Compound & System & Theory & Remark & Result \\
\hline
interstitial O near the a-HfO$_2$/a-In$_3$GaZn$_2$O$_8$ interface & within the a-HfO$_2$ film, 0.8 Å away from interface no. 2, (3 Hf, 1 Zn)-coordinated at net charge 0, (3 Hf, 1 Zn)-coordinated at net charge -2 & DFT-HSE06 & one site in one model & net spin moment (charge state -1) 1 μB; length of the O atom's shortest bond, to Zn (charge state -1) 2.128 Å; intrinsic atomic orbital (IAO) charge of the O atom (charge state -1) -0.73 e; largest Hirshfeld spin of one atom, on O (charge state -1) 0.47 μB \\
adsorbate-free (100) surface of Si$_{0.5}$Ge$_{0.5}$ with p(2×2)-ordered tilted dimers & surface Si atom (bonded to Si and 2 Ge, and to Cl of the adsorbate; 0.6 Å below the adsorbate-free surface's top heavy atom) beside intact adsorbed Si2Cl6, surface coverage 0.82 nm⁻² & PBEsol ΔSCF on r²SCAN+rVV10 geometries & its lab check passed, but had no case like this; one random arrangement of the alloy; at best metastable, as a reacted form is lower & core-level Si 2p3/2 binding energy (from the vacuum level of the adsorbate-free surface, calibrated to one measured line) 104.95 eV; core-level Si 2p3/2 binding-energy shift (relative to the substrate's own line) 0.66 eV \\
amorphous-phase Ta$_{45}$N$_{30}$O$_{25}$ & melt-quench model, fixed atomic positions & r²SCAN + Kubo-Greenwood on PBEsol geometries & this method missed its lab check on glasses; the true value may be far higher, owing to localization; a learned potential made the glass & residual resistivity 565 μΩ cm \\
Si-N bond-breaking reaction in wet etching of silicon nitride by aqueous F⁻ (cluster model Si(NH$_2$)$_3$-NH$_2$) & 2 extra explicit H2O, [etchant] = 1 M, associative pathway & r²SCAN-D4/SMD//B3LYP-D4 & this method missed its lab check; ωB97M-V's Si-N barriers are far below those from measured etch rates & Gibbs energy barrier at 25 °C (largest rise from the reactants or any minimum reached first) 61.7 kJ/mol; log10 of the Eyring rate per bond in s⁻¹ (25 °C, 1 mol/L of etchant) 2.0 \\